Calculated properties

HZO (space group Pc), Sr-on-Hf substitution complexed with a Sc-on-Hf substitution, polar orthorhombic phase, Hf and Zr in alternate (001) planes, charge -1, atom: Sc with 8 O at 2.00 to 2.71 Å, part of the defect by PBEsol ΔSCF on r2SCAN geometries (remark: such values missed their lab check, which had only other elements) → core-level Sc 2p binding-energy shift (relative to Sc on Hf's site at charge -1) -0.03 eV
EtSH adsorbed on Si(111), with one F on each top Si atom, coverage 0.87 per nm², intact by r2SCAN+rVV10 (remark: an idealized termination) → net Bader charge on the adsorbate 0.11 e, vacuum level shift on adsorption -0.62 eV
substitutional N on the Si sublattice with added H, close to the interface of SiO$_2$ on Si(001) (model 3), 7.3 Å into the Si from interface 1 by HSE06 (remark: one site in one model; the passivant doesn't stay bonded at the defect; not checked against measurements) → binding energy (positive if bound) relative to interstitial H 8.3 Å into the Si (Fermi level at the VBM of Si) 1.22 eV, binding energy (positive if bound) relative to interstitial H 8.3 Å into the Si (Fermi level at mid-gap of Si) 2.11 eV, binding energy (positive if bound) relative to interstitial H 8.3 Å into the Si (Fermi level at the CBM of Si) 1.67 eV
In-Ga-O in the amorphous phase (In:Ga at. ratio 1:2), O atom (neighbours Ga at 1.88 Å (which has 5 O), Ga at 1.90 Å (4 O), Ga at 1.92 Å (4 O)), defect-free, quenched sample 4, 1 eV broadening, energy scale calibrated to ZnO's measured peak by r2SCAN with a full core hole (remark: such values missed their lab check; a learned potential made the glass) → onset of the O K-edge absorption (where the cross-section reaches 0.25 Mb) 532.64 eV, centroid of the O K-edge absorption (over 528 to 548 eV) 538.54 eV, peak energy of the O K-edge absorption (1st of 4 peaks) 535.0 eV, peak energy of the O K-edge absorption (2nd of 4 peaks) 537.2 eV, peak energy of the O K-edge absorption (3rd of 4 peaks) 539.8 eV, peak energy of the O K-edge absorption (4th of 4 peaks) 544.5 eV
Si$_{40}$O$_{40}$N$_{18}$C$_{10}$H$_{14}$ model of amorphous SiOCN with 11 at.% hydrogen, reaction Si-N + H2S → Si-SH + H-N of one molecule with one Si-N bond, at one 1.74 Å bond picked as typical, with the attacked Si bonded to 2 O and 2 N, and the leaving N to 3 Si at angles of 107° and 124° to the bond, at the transition state by r2SCAN+rVV10 (remark: the glass is a bond-switching model) → Bader charge of the attacked Si 3.05 e, Bader charge of the leaving N -2.13 e, Bader charge of the molecule's S -0.53 e, Bader charge of the transferred H 0.47 e
a-InGaZnO (In:Ga:Zn = 5:1:6), O atom (bonded to 1 In and 3 Zn; 3.55 Å from the defect) at an O vacancy (charge 0; the missing O was bonded to 3 In and 1 Zn; nearest metals Zn at 1.6 Å, In at 2.1 Å, In at 2.3 Å, In at 2.8 Å and In at 2.9 Å) by r2SCAN (remark: not checked against measurements; a learned potential made the glass; with the core hole its sign may differ) → initial-state O 1s binding-energy shift (relative to its element's mean in the defect-free film) -0.12 eV, initial-state O 1s binding-energy shift (relative to the same atom without the defect) -0.03 eV
In-Zn-O in the amorphous phase (In:Zn at. ratio 1:1), Zn atom (bonded to 4 O at 1.86 to 2.02 Å), defect-free, quenched sample 7 by r2SCAN with semicore states (remark: such values missed their lab check; a learned potential made the glass) → quadrupole coupling C_Q of ⁶⁷Zn 25.7 MHz
(100) surface of Si$_{0.5}$Ge$_{0.5}$, reconstructed p(2×2) with buckled dimers and initially bare, after adsorbing 8.2 H per square nanometre, 1.23 nm² cell by HSE06//r2SCAN+rVV10 (remark: a rebuilt layer, which a real surface needn't reach; one random arrangement of the alloy; r2SCAN+rVV10 missed its lab check on level shifts) → shift of the vacuum level from the unmodified surface (against the potential deep in the slab) -0.26 eV
Ir at the [1-10] Σ19 (116) symmetric tilt grain boundary in bcc Mo, one solute atom per 0.61 nm² by PBEsol (remark: only its sign in r2SCAN was checked against measurements) → Rice-Wang change in the work of separation per solute atom (negative if embrittling) (solute at its most stable site on either fracture surface) 0.35 eV
GaAl$_3$P$_4$ (space group P-43m), Ru-on-Al substitution, an ordered alloy by r2SCAN with HSE06 band edges (remark: such peaks were too low in GaN) → emission peak if radiative (hole capture at charge 0) 0.96 eV
reaction HfH(cyclo[CCHCHCHCH])Cp(NH)* → Hf(cyclo[CCHCHCHCH])Cp(NH)* + H* on Hf/N-terminated HfN(100) by rev-vdW-DF2 (remark: this method puts whole depositions too far uphill) → reaction energy (each species adsorbed separately) 0.41 eV
Ga-Zn-O in the amorphous phase (Ga:Zn at. ratio 1:5), O atom (bonded to 4 Zn; 2.21 Å from the defect) at interstitial H (charge +1; as a hydroxyl; nearest metals Zn at 2.4 Å, Zn at 2.4 Å, Zn at 2.5 Å, Zn at 2.6 Å and Zn at 2.8 Å) by r2SCAN (remark: not checked against measurements; a learned potential made the glass; includes a lasting rearrangement of the glass; without the cell's charged background, about 0.2 eV higher per unit of positive charge; with the core hole its sign may differ) → initial-state O 1s binding-energy shift (relative to its element's mean in the defect-free film) -0.03 eV, initial-state O 1s binding-energy shift (relative to the same atom without the defect) 0.13 eV
Ga vacancy near the pseudomorphic Al$_{0.25}$Ga$_{0.75}$N/GaN(0001) interface, 1.0 Å into the Al0.25Ga0.75N from interface 2, the N face, (000-1), of GaN against Al0.25Ga0.75N, at a site bonded to 4 N, Fermi level at the VBM of GaN, against α-Ga by HISS (remark: one site in one model; the defect moves or rebonds away from this site; not converged with the cell's size; a hybrid's energy for a metal is a doubtful reference; not checked against measurements) → formation energy (charge +3) 5.12 eV
hydrogen-terminated 4H-SiC(0001) with one Si-H bond per top-layer Si atom, etch step (*C)3Si• + HF(g) → (*C)3SiF + H(g) (the dangling bond taking F from HF), 0.98 nm² cell by r2SCAN+rVV10 (remark: not checked against measurements; on the hexagonally stacked one of this polytype's two terraces) → adsorption energy before reaction (negative if bound) -0.21 eV, reaction energy (from the separated reactants to the separated products) -0.68 eV, reaction energy (from the separated reactants to the adsorbed products, before desorption) -0.57 eV
aq. ClO⁻ oxidation of SiHF$_2$-SiH$_3$ (Si-Si bond, Si cluster model), 3 further explicit waters, etchant at 1 mol/L, multistep oxidation by DLPNO-CCSD(T)/CBS//B3LYP-D4 plus ωB97M-V/SMD solvation (remark: this method missed its lab check; another path, with a much lower barrier, may be taken instead; a deeper minimum may come first, from which it would be higher; rough, as its top isn't a saddle; only the oxidant's O transfer was searched, and its Cl transfer may be much faster) → Gibbs energy barrier at 25 °C (largest rise from the reactants or any minimum reached first) 41.2 kJ/mol, log10 of the Eyring rate per bond in s⁻¹ (25 °C, 1 mol/L of etchant) 5.6
monolayer MoSe$_2$ with an adsorbed Pt_2 cluster, unreacted with the surface by PBEsol (remark: the same calculation in r2SCAN+rVV10 missed its lab check; the flat form isn't level) → energy of the heaped or upright form less the flat-lying form 0.48 eV
rutile titanium dioxide (space group P4$_2$/mnm), Ir-on-Ti substitution, charge +1, spin 1, about D2h symmetry, nucleus: Ir with 6 O at 1.91 to 1.97 Å, part of the defect and with the most spin by r2SCAN on HSE06 geometries (remark: transition-metal guests' couplings missed their lab check; the orbital term is left out, and may be large; the isotropic part lacks core polarization; in a test radical the isotropic part was over 25% off the all-electron value) → axial ¹⁹³Ir hyperfine coupling b (A∥ = a + 2b) 8.75 MHz
triniobium aluminide (space group Pm-3n), unsupported nanowire of diameter 0.45 nm with its axis along [111], made, 8 atoms per repeat, as Al2Nb6 by RPBE on rescaled r2SCAN geometries (remark: this method missed its lab check on elements' work functions; partly reconstructed from the ideal cut) → work function 3.46 eV
Mo_i in a-SiCN:H ([H] = 21 at.%), charge +3, Fermi level at mid-gap, mean over cells' lowest sites by PBEsol on r2SCAN geometries (remark: not checked against measurements; the glass is a bond-switching model; the guest binds to a flaw of the glass in some cells; the glass settled further in some cells) → solution energy (against bulk Mo) 4.84 eV, solution energy (against a free Mo atom) -2.28 eV
bare tetragonal SrTiO3(001), SrO-ended, ordered monolayer of the thiol C4H10S (R-SH → RS* + H*, R = butyl, H* on a surface anion), 3.3 molecules per nm², 1 per cell by rev-vdW-DF2 (remark: this kind of calculation missed its lab check; such tilts were far too large) → tilt of the tails from the surface normal 74 degrees
alpha-alumina, Y-on-Al substitution complexed with a F-on-O substitution, charge 0, spin 1/2, about C1 symmetry by DD-PBE0 on HSE06 geometries (remark: this charge is never the stable one) → net spin on all the Al atoms 0.33 electrons, net spin on all the F atoms 0.12 electrons, net spin on all the O atoms 0.24 electrons, net spin on all the Y atoms 0.31 electrons
a-InGaZnO (In:Ga:Zn = 4:1:1), Ga atom (bonded to 4 O; 3.79 Å from the defect) at an O vacancy with one H 4.0 Å away (charge -1; as H on metal; the missing O was bonded to 4 In; the metals nearest to the vacant site are In at 1.7 Å, In at 1.9 Å, In at 2.0 Å, Zn at 3.7 Å and Ga at 3.8 Å) by r2SCAN (remark: such values missed their lab check; a learned potential made the glass; metals trap two of the electrons, and in HSE06 such forms are almost never as stable as charge +1) → quadrupole coupling C_Q of ⁷¹Ga 11.2 MHz, field-gradient asymmetry η 0.40
RhCl(CO)$_2$(ads) → Rh(CO)$_2$(ads) + Cl(ads) on Si-terminated RhSi(011), MnP structure with axes b < a < c, at an H precoverage of 12.6 nm⁻², 1.58 nm² cell by harmonic transition-state theory on optB88-vdW//rev-vdW-DF2 (remark: the same calculation in rev-vdW-DF2 missed its lab check on clean surfaces' barriers; the layer rearranges into a higher form than its reference, and a lower one may exist; may be too fast, as any rise to the separated fragments isn't counted) → log10 of the reaction probability per collision from the gas (300 °C, if the layer doesn't block it) 0.0
amorphous In-Ga-Zn oxide (In:Ga:Zn = 1:2:1), O atom (neighbours Ga at 1.83 Å (which has 4 O), Ga at 1.86 Å (4 O), Zn at 2.02 Å (4 O)), defect-free, quenched sample 6, 1 eV broadening, energy scale calibrated to ZnO's measured peak by r2SCAN with a full core hole (remark: such values missed their lab check; a learned potential made the glass) → onset of the O K-edge absorption (where the cross-section reaches 0.25 Mb) 532.51 eV, centroid of the O K-edge absorption (over 528 to 548 eV) 538.72 eV, peak energy of the O K-edge absorption (1st of 2 peaks) 534.7 eV, peak energy of the O K-edge absorption (2nd of 2 peaks) 537.1 eV